At the r2SCAN+U+rVV10 level, C<sub>4</sub>H<sub>6</sub>FeO<sub>6</sub> (space group P2<sub>1</sub>2<sub>1</sub>2<sub>1</sub>, orthorhombic) shows a field gradient Vzz (Fe) of 18.4 ×10²¹ V/m² and a field gradient's asymmetry (Fe) of 0.28.